Simulation summary

ZnSeO4 (I41/a) / r²SCAN+D3(BJ) / volume 11 Å³/atom
trigonal Co2NiAl3 (P3m1, trigonal) / PBEsol / volume 13 Å³/atom